First-principles data

crystal & space group & system & theory & remark & result \\
\hline
Ti3GaN & Cmcm & - & DFT-r2SCAN & - & net magnetization 0.00 μ_B/atom \\
BiPd2Te3 & Cm & (111) surface, sites: 1 & RPA, on RPBE's structures & relaxed again to an a axis 7% longer than its try's & RPA adsorption energy of O 1.64 eV \\
PrBi$_{8}$Fe$_{7}$B$_{16}$O$_{48}$ & #146 & - & r²SCAN+U & 4f moments left out & maximum local magnetic moment 4.07 μ_B; magnetization 0.07 T; energy advantage of parallel spin alignment over the best alternative arrangement -7 meV per magnetic atom \\
W$_{2}$RhGaY$_{2}$O$_{12}$ & #4 & - & DFT-r2SCAN & - & ΔH$_{f}$ -2.60 eV per atom \\
Pd$_{3}$S$_{2}$ & #155 & - & DFT-r2SCAN & - & atomic volume 17.2 Å³/atom \\
Be2CO4 & R-3 & - & DFT-HSE06 & - & calculated lowest direct bandgap 9.37 eV \\
Cu$_{2}$AgO$_{4}$ & #12 & - & r²SCANh & - & atomic volume 11.6 Å³/atom \\
NdBe2BN3H & P-62c & - & DFT-r2SCAN & - & mass per unit volume 4.59 g/cm³; energy relative to competing phases 118 meV per atom \\
ordered Sn$_{0.5}$Ge$_{0.5}$N & #122 & - & HSE06+D3 & - & calculated electronic band gap 0.37 eV \\
Co$_{3}$Ge$_{2}$S$_{2}$ & #166 & - & DFT-r2SCAN & - & net magnetization 0.14 μ_B/atom \\
As2S3 & Pmn21 & - & r²SCAN+rVV10, without spin-orbit coupling, over all directions & - & m$_{e}$* 0.93 m₀ \\
Co$_{20}$B$_{7}$ & #79 & - & DFT-r2SCAN & - & maximum local magnetic moment 1.92 μ_B; magnetization 1.39 T; modulus of the electron spin polarization P(E$_{F}$) 61 %; energy advantage of parallel spin alignment over the best alternative arrangement 24 meV per magnetic atom \\
Pt$_{2}$Ni & #164 & - & DFT-r2SCAN & - & ΔH$_{f}$ -0.10 eV per atom \\
Cu15BeB16PSe31 & P1 & - & DFT-PBEsol & - & mass per unit volume 5.72 g/cm³; energy relative to competing phases 53 meV per atom \\
Nd$_{3}$CaNaGeS$_{4}$(001) surface & #8 & - & DFT-r2SCAN & may be polar & E$_{surf}$ 0.70 J m⁻² \\
NaSiSe$_{2}$ & #10 & - & r²SCAN+rVV10 & - & atomic volume 25.2 Å³/atom \\
Ni$_{3}$Hf(111) surface & #221 & no spin & DFT-r2SCAN & - & work function Φ 4.68 eV \\
RuMg$_{2}$Ca$_{3}$O$_{3}$ & #129 & - & r²SCAN+rVV10 & - & net magnetization 0.00 μ_B/atom \\
Pt$_{5}$YSb & #148 & - & DFT-r2SCAN & - & surface energy of the most stable facet and termination 0.72 J m⁻²; work function Φ for the most stable facet and termination 4.60 eV \\
NbB$_{3}$O$_{7}$ & #35 & - & DFT-r2SCAN & - & atomic volume 8.9 Å³/atom \\
Zr$_{2}$ScNaN$_{4}$ & #166 & - & DFT-r2SCAN & - & mass per unit volume 5.07 g/cm³; energy relative to competing phases 1 meV per atom; cohesive energy per atom 6.20 eV per atom \\
ZnFeCr4O8 & F222 & - & r²SCAN+U & - & OER overpotential 0.59 V; free energy change from *OH to *O 1.08 eV; ΔG(*OH) 0.50 eV; distance of the descriptor ΔG(*O) − ΔG(*OH) from 1.6 eV 0.52 eV \\
GaAuCa & #62 & - & DFT-r2SCAN & - & net magnetization 0.00 μ_B/atom \\
Ga$_{2}$AgLiO$_{4}$(01-13) surface & #164 & - & DFT-r2SCAN & - & E$_{surf}$ 1.04 J m⁻² \\